DFT results

At the HISS level, an As dopant on an O site in m-HfO₂ (O site type: 3 × Hf at mean 2.08 Å, spin polarization 1 μB at q = 0 and 0 μB at q = -1) (remark: one charge is never the lowest (negative U); such values missed their lab check) shows a vertical emission energy if radiative (electron capture at charge 0) of 1.49 eV and a vertical photoionization energy (electron release from charge -1) of 3.48 eV.